## wurtzite gallium nitride, B-Li pair (B$_{Ga}$–Li$_{Ga}$), charge -1, spin 1/2, about C1 symmetry, nucleus: N with 1 B at 1.61 Å and 2 Ga at 2.01 to 2.02 Å, with the most spin
PBEsol on HSE06 geometries results
¹⁴N isotropic hyperfine coupling constant: 20.1 MHz
¹⁴N anisotropic hyperfine constant b (A∥ = a + 2b): 28.6 MHz
¹⁴N nuclear quadrupole coupling constant: 2.31 MHz
local spin population from Voronoi analysis: 0.615 electrons

## wurtzite aluminum nitride, Ga-Li pair (Ga$_{Al}$–Li$_{Al}$), charge +1, spin 3/2, about Cs symmetry, nucleus: N with 3 Al at 1.87 Å and 1 Li at 2.01 Å, 3.28 Å from the atom with the most spin
DD-PBE0 on HSE06 geometries results
¹⁴N isotropic hyperfine coupling constant: 5.35 MHz
¹⁴N anisotropic hyperfine constant b (A∥ = a + 2b): 3.62 MHz
¹⁴N nuclear quadrupole coupling constant: 1.42 MHz
local spin population from Voronoi analysis: 0.261 electrons

## α-quartz germanium dioxide, Al-N pair (Al$_{Ge}$–N$_{O}$), charge +1, spin 1/2, about C1 symmetry, nucleus: N with 1 O at 1.33 Å, 1 Ge at 1.92 Å and 1 Al at 1.94 Å, part of the defect and with the most spin
r2SCAN on HSE06 geometries results
remark: in a test radical the isotropic part was over 25% off the all-electron value
¹⁴N isotropic hyperfine coupling constant: 56.9 MHz
¹⁴N anisotropic hyperfine constant b (A∥ = a + 2b): 35.6 MHz

## β-silicon nitride in P6$_{3}$/m, #176, Bi substitutional on Si, charge -2, spin 1/2, about Cs symmetry, nucleus: N with 3 Si at 1.74 to 1.75 Å, 3.3 Å from the atom with the most spin, mean of 2 alike
PBEsol on HSE06 geometries results
¹⁴N isotropic hyperfine coupling constant: 4.14 MHz
¹⁴N anisotropic hyperfine constant b (A∥ = a + 2b): 0.71 MHz
¹⁴N nuclear quadrupole coupling constant: -2.22 MHz
local spin population from Voronoi analysis: 0.025 electrons

## monoclinic HfO2 in P21/c, N on O's site next to interstitial Li, charge +1, spin 1/2, on the O site with 3 Hf at a mean 2.08 Å, about C1 symmetry, nucleus: N with 1 Li at 2.11 Å and 3 Hf at 2.14 to 2.22 Å, part of the defect and with the most spin
PBEsol on HSE06 geometries results
remark: this charge is never the stable one
¹⁴N isotropic hyperfine coupling constant: 15.1 MHz
¹⁴N anisotropic hyperfine constant b (A∥ = a + 2b): 32.8 MHz
¹⁴N nuclear quadrupole coupling constant: 5.87 MHz
local spin population from Voronoi analysis: 0.757 electrons

## HZO (HfZrO$_{4}$) in Pc, #7, N-W pair (N$_{O}$–W$_{Hf}$), polar orthorhombic phase, Hf and Zr in alternate (001) planes, charge 0, spin 1/2, on the O site with 2 Hf and 1 Zr at a mean 2.11 Å, about C1 symmetry, nucleus: N with 1 W at 1.77 Å, 1 Hf at 2.26 Å and 1 Zr at 2.33 Å, part of the defect, 1.77 Å from the atom with the most spin
DFT-HSE06 results
¹⁴N isotropic hyperfine coupling constant: -4.05 MHz
¹⁴N anisotropic hyperfine constant b (A∥ = a + 2b): 1.57 MHz
¹⁴N nuclear quadrupole coupling constant: -1.86 MHz
quadrupolar asymmetry parameter η$_{Q}$: 0.32
local spin population from Voronoi analysis: -0.045 electrons
spin-up minus spin-down s occupation in the atom's PAW sphere: -0.002 electrons

## BN in F-43m, Si on B's site next to Si on B's site, charge +1, spin 1/2, about C2v symmetry, nucleus: N with 4 B at 1.53 to 1.57 Å, 3.92 Å from the atom with the most spin, mean of 2 alike
DD-PBE0 on HSE06 geometries results
¹⁴N isotropic hyperfine coupling constant: 6.89 MHz
¹⁴N anisotropic hyperfine constant b (A∥ = a + 2b): 0.30 MHz
¹⁴N nuclear quadrupole coupling constant: -0.27 MHz
local spin population from Voronoi analysis: 0.006 electrons

## corundum (alumina), N-Zn pair (N$_{O}$–Zn$_{Al}$), charge -1, spin 1/2, about C1 symmetry, nucleus: N with 3 Al at 1.86 to 1.94 Å and 1 Zn at 2.20 Å, part of the defect and with the most spin
DFT-HSE06 results
¹⁴N isotropic hyperfine coupling constant: 19.6 MHz
¹⁴N anisotropic hyperfine constant b (A∥ = a + 2b): 37.4 MHz
¹⁴N nuclear quadrupole coupling constant: 6.25 MHz
quadrupolar asymmetry parameter η$_{Q}$: 0.13
local spin population from Voronoi analysis: 0.799 electrons
spin-up minus spin-down s occupation in the atom's PAW sphere: 0.017 electrons